Simulation summary

With DFT (LDA), we obtain for ScGaO<sub>3</sub> (#161) (remark: doubtful: it includes the strain energy of another functional's geometry) a ΔH<sub>f</sub> of -2.99 eV per atom.